Task: estimate the PBEsol on r2SCAN+rVV10 geometries result for an antipolar Pbca HfO2 (100) slab in vacuum (6 cation layers) (hkl in the 10.0 × 5.2 × 5.0 Å cell setting, O → 2 F substitution at a coverage of 2 per 26 Å² on each surface) (remark: not checked against measurements).
Answer: surface energy per unit area (mean of both faces, relative to the crystal and free HF and H2O at 0 K) -0.89 J m-2, energy measured from bulk monoclinic (P21/c) and reservoirs of free HF and H2O at 0 K -199.7 meV per cation, bulk energy of the parent phase with respect to monoclinic P21/c bulk 42.3 meV per cation, ΔE_rxn per O exchanged for 2 F (clean-slab reference, HF consumed, H2O formed, negative if favored) -2.325 eV and absolute value of the vacuum-level discontinuity across the film 0.00 eV